| Formula | Space group | Case | Theory | Result |
|---|---|---|---|---|
| C$_{15}$H$_{12}$BrNO | P2$_{1}$, no. 4 | - | r2SCAN+rVV10 | mean Bader charge (C) 0.07 e; mean Bader charge (H) 0.13 e; mean Bader charge (O) -1.22 e; mean Bader charge (N) -1.31 e; mean Bader charge (Br) -0.11 e |
| Hf$_{2}$SbTe$_{2}$ | R-3m, no. 166 | - | r2SCAN+rVV10 | band centre from the Fermi level (filled shells, Te 5s) -11.59 eV; electrons per atom (filled shells, Te 5p) 4.3; band centre from the Fermi level (filled shells, Te 5p) -3.17 eV |
| Zr3SbS8 | R-3m | 121Sb Mössbauer spectrum | r2SCAN+rVV10 | isomer shift against InSb (Sb) -2.50 mm/s; quadrupole coupling (Sb) 1.54 mm/s; field gradient Vzz (Sb) -3.52 ×10²¹ V/m²; field gradient's asymmetry (Sb) 0.00 |
| K$_{2}$Gd$_{2}$Sb$_{2}$Se$_{9}$ | C2/m, no. 12 | 121Sb Mössbauer spectrum | r2SCAN+rVV10 | mean isomer shift against InSb -4.87 mm/s |
| Li2CePaSe4 | P2/m | - | r2SCAN | formation energy -1.69 eV per atom |
| PuZrAs$_{2}$ | R-3m, no. 166 | - | r2SCAN | interband ε2 (3 eV) 11; interband ε2 (5 eV) 10 |
| MgZrCuZn | F-43m, no. 216 | - | r2SCAN | bulk modulus 100 GPa |
| Tl$_{2}$HgPdCl$_{6}$ | C2/m, no. 12 | - | r2SCAN+rVV10 | nearest neighbours (Pd–Cl) 2.31 Å; nearest neighbours (Hg–Cl) 2.33 Å; nearest neighbours (Tl–Cl) 3.16 Å |